DFT results

r2SCAN run on Sc2Mn3Ru (space group No. 194) finished: B_0 = 95 GPa
r2SCAN run on Sc2CrMoN4 (space group C2) finished: largest altermagnetic band splitting = 0.22 eV, average altermagnetic spin splitting = 0.049 eV, stabilization energy of the best altermagnetic state over the best non-altermagnetic state = 7.9 meV per magnetic atom